First-principles data

| compound | space group | system | functional | remark | formation energy [eV per atom] | expt. |
|---|---|---|---|---|---|---|
| Ta₂TiHfSi₈ | Pm, #6 | - | LAK | doubtful: it includes the strain energy of another functional's geometry | -0.28 | - |
| Ni₂CoRu | F4̄3m, #216 | - | PET-OMat-S (machine-learned potential) | - | 0.22 | - |
| Pt₄SSeTe₆ | Pm, #6 | - | LDA | doubtful: it includes the strain energy of another functional's geometry | -0.28 | - |
| NbTaHfC₃ | P3m1, #156 | - | WC | doubtful: it includes the strain energy of another functional's geometry | -0.80 | - |
| IrO₂ | Pa3̄, #205 | - | vdW-DF-C09 | - | -1.10 | IrO2 (P42/mnm): formation enthalpy -240.16 kJ/mol, or -0.8297 eV/atom (298 K) |
| TaLuO₄ | P4̄m2, #115 | - | r²SCAN | - | -3.33 | - |
| Al₈Y₃La | I4̄2d, #122 | - | GGA-PBE | - | -0.52 | - |
| FeGa2Te4 | P-42m | - | LDA | doubtful: it includes the strain energy of another functional's geometry | -0.06 | - |
| WTiSnTe₆ | Cm, #8 | - | GGA-PBE | - | -0.24 | - |
| Na₆CSe | P6̄m2, #187 | - | PET-OMat-S (machine-learned potential) | - | 0.12 | - |
| SrAg4CTe | R3m | - | GGA-PBE | - | 0.26 | - |
| ScBN₂ | Pmm2, #25 | - | rev-vdW-DF2 | - | -0.85 | - |
| TaTiCN | R3m, #160 | - | PET-OMAD-S (machine-learned potential) | - | -1.27 | - |
| pyrochlore Os₂Bi₂O₇ | - | - | SevenNet-l3i5 (machine-learned potential) | - | -1.05 | - |
| ordered GaTe₀.₅Se₀.₅ | P4/mmm, #123 | - | TPSS | - | -0.08 | - |
| BiSbS3 | Cm | - | r2SCAN+D3(BJ) | doubtful: it includes the strain energy of another functional's geometry | -0.37 | - |
| Pd₅PtFeMn | Pmmm, #47 | - | GGA-PBE | - | -0.21 | - |
| Sb₂GaP₃ | P3m1, #156 | - | GGA-PBEsol | doubtful: it includes the strain energy of another functional's geometry | 0.14 | - |
| WSSe | - | 2D sheet | r2SCAN+SOC | - | -0.73 | - |
| ordered AlP₀.₅Sb₀.₅ | P4̄m2, #115 | - | GGA-PBEsol | doubtful: it includes the strain energy of another functional's geometry | -0.28 | - |
| Be2Cd2HgSe5 | P3m1 | - | PET-MAD-S 1.6 (machine-learned potential) | - | -0.61 | - |
| CoFeCeP₂ | I4̄m2, #119 | - | GGA-PBE | - | -1.01 | - |
| Ni₂RhTi | P6₃/mmc, #194 | - | GGA-PBE | - | -0.50 | - |
| Ni₂PdPtSi₄ | Pm, #6 | - | vdW-DF2 | - | -0.28 | - |
| SnZnCs₆S₆ | Cm, #8 | - | GGA-PBEsol | - | -1.07 | - |
| L12 Ni₃Mn | - | - | GGA-PBEsol | doubtful: it includes the strain energy of another functional's geometry | -0.07 | - |
| GeSi7C8 | R3m | - | SevenNet-0 (machine-learned potential) | - | -0.19 | - |
| AlBP₂ | Amm2, #38 | - | LDA | doubtful: it includes the strain energy of another functional's geometry | 0.19 | - |
| HgCdSTe | Pmm2, #25 | - | LDA | - | -0.33 | - |
| InGa₂N₃ | P3̄m1, #164 | - | MACE-MPA-0 (machine-learned potential) | - | 0.10 | - |
| chalcopyrite AlCuSe₂ | I4̄2d, #122 | - | SevenNet-l3i5 (machine-learned potential) | - | -0.64 | - |
| Ru₃LaSi₂ | P6/mmm, #191 | - | PET-OMat-S (machine-learned potential) | doubtful: it relaxed to a cell whose proportions differ from the given one's by over 8% | -0.63 | - |